Computed values

DD-PBE0 on HSE06 geometries gives the (F$_{O}$ + N$_{O}$) complex in monoclinic zirconium oxide (charge +1, spin 1/2, on the O site with 3 Zr at a mean 2.09 Å and the O site with 3 Zr at a mean 2.09 Å, about C1 symmetry, nucleus: Zr with 5 O at 2.05 to 2.22 Å, 1 N at 2.13 Å and 1 F at 2.35 Å, 2.13 Å from the atom with the most spin) (remark: this charge is never the stable one; the sign means little, as η is near 1) a quadrupole coupling eQVzz/h of ⁹¹Zr of -41.1 MHz.
PW6B95-D3(BJ)//ωB97X-D3(BJ) predicts that gaseous MoCpBr(CO)2 has an energy of the triplet relative to the singlet of 12.3 kJ/mol.
r2SCAN+rVV10 predicts that a wurtzite Zn$_{0.67}$Mg$_{0.33}$O(0001) film sandwiched between Ta-terminated TaC(111) electrodes under short-circuit conditions (8 cation planes thick, ordered alloy with zigzag chains of the rarer cation, rock-salt TaC strained to fit the film, single domain, at the interface that the polarization points away from) (remark: not checked against measurements; an interface reacted) has a distance from the film's outermost cations to the electrode's first plane of 2.49 Å, a buckling of the electrode's first plane of 0.14 Å, a Bader charge of the nearer half of the electrode of 7.54 e/nm², a mean Bader charge of the film's outermost O of -1.37 e and a greatest height of the film's O beyond its outermost cations of 1.69 Å.
r2SCAN gives tetragonal (P42/nmc) HfO2 with Y on 6.25% of the cation sites and compensating vacancies on 1.56% of the O sites (clamped to the polar phase's (001) plane at 0% biaxial strain, in its own lowest orientation, one quasi-random Hf30Y2O63 cell) (remark: the same calculation in r2SCAN+rVV10 missed its lab check; the tetragonal cell is distorted, and is tetragonal only on average) an energy relative to the polar Pca21 film of 45.4 meV per formula unit.
r2SCAN predicts that F-43m AlP containing 3.8×10²⁰ cm⁻³ of Si_Al defects (1.56% of Al sites) (periodically doped with neutral impurities, r2SCAN cell parameters from before doping, excluding SOC) (remark: not checked against measurements) has a Fermi level above the conduction band edge (undoped host with as many electrons in rigid bands) of 0.234 eV and a density of states at the Fermi level (undoped host with as many electrons in rigid bands) of 2.7e+21 per eV per cm³.
r2SCAN on r2SCAN+rVV10 geometries predicts that a freestanding HfO$_{2}$ membrane with (011) faces and 8 cation layers, derived from the polar oIII polymorph (Pca2_1) (polar axis along c, 3 NH$_{3}$ adsorbed on each surface per 37 Å² cell) (remark: not checked against measurements; includes the effect of the field from its faces' net charge; the bare film is only metastable; it may have no barrier to the lower form; only metastable) has an energy change from the bare film (per NH3 taken up, negative if favorable) of -1.029 eV.
r2SCAN+rVV10 predicts that the band of the rock of CH3 bonded to C (mixed with the rock of CH3 bonded to N; C-C stretch of CH3 bonded to C; the higher in wavenumber of 2 such; 4 modes per cell) at the reacting site after the step O-H* + Hf(NEtMe)4 → O-Hf(NEtMe)3* + HNEtMe on Ge(100)-(2×1), with one OH and one H on each dimer, and every OH on the same side of the row (1.3 nm² cell) (remark: not checked against measurements; the product may have lower forms) has an infrared intensity (per cell, field normal to the surface) of 13 km/mol.
r2SCAN on HSE06 geometries predicts that the (Ag$_{Zn}$ + Li$_{i}$) complex in zinc monoxide (charge +1, spin 1/2, about Cs symmetry, nucleus: Ag with 4 O at 2.03 to 2.38 Å and 1 Li at 2.60 Å, part of the defect and with the most spin) has a net spin on the atom (in its Voronoi cell) of 0.325 electrons.
harmonic transition-state theory on RPBE//rev-vdW-DF2 gives the reaction O2* → 2 O* on Ir(111) precovered with 3.1 acac per nm² (1.61 nm² cell, acac: acetylacetonate) (remark: the layer rearranges into a lower form than its reference; the layer has a lower arrangement that the search missed; counts from the reactant's rearranged layer; the search may have missed a lower arrangement of the layer) a log10 of the backward rate constant in s⁻¹ (300 °C, per site at unit coverages) of -6.4.
RPBE//rev-vdW-DF2 gives *CH$_{3}$CH(CH$_{3}$)CH$_{3}$ → *CH$_{3}$C(CH$_{3}$)CH$_{3}$ + *H on the Al/Ru-terminated RuAl(110) facet (remark: not checked against measurements) a reaction energy (each species adsorbed separately) of 0.70 eV.
r2SCAN ΔSCF gives an In atom (neighbours O at 2.13, 2.15, 2.22, 2.36 and 2.64 Å; H at 1.70 Å; nearest metal Zn at 2.87 Å; 1.7 Å from the defect) at interstitial H (charge -1; as H on metal; nearest metals In at 1.7 Å, Ga at 2.5 Å, Ga at 3.1 Å, Ga at 3.1 Å and In at 3.2 Å) in amorphous multicomponent oxide with In, Ga and Zn cations in a mole ratio of 1:2:1 (remark: not checked against measurements; a learned potential made the glass; usually not the lowest form at this charge; without the cell's charged background, about 0.2 eV higher per unit of positive charge) a core-level In 3d binding-energy shift (relative to its element's mean in the defect-free film) of -0.26 eV.
PBEsol on HSE06 geometries predicts that the (Ca$_{Al}$ + H$_{i}$) complex in corundum (aluminium oxide) (charge +2, spin 1, about C1 symmetry, nucleus: O with 4 Al at 1.87 to 2.19 Å and 1 O at 2.15 Å, with the most spin) has an isotropic ¹⁷O hyperfine coupling a of -16.9 MHz, an axial ¹⁷O hyperfine coupling b (A∥ = a + 2b) of -34.0 MHz, a quadrupole coupling eQVzz/h of ¹⁷O of -6.68 MHz and a net spin on the atom (in its Voronoi cell) of 0.423 electrons.